DFT results

With GGA-PBEsol, we obtain for the band of the O-H stretch of hydrogen-bonded OH bonded to Hf and Si (one mode per cell) at the reacting site before the step O-HfCl3* + glycol → O-HfCl2(OCH2CH2OH)* + HCl (earlier: HfCl4 binds at O-H and loses Cl as HCl) on α-cristobalite SiO2(101) with 4.9 single silanols per nm² (1.6 nm² cell) (remark: not checked against measurements) a surface-normal component of the infrared intensity per cell of 1.7 km/mol.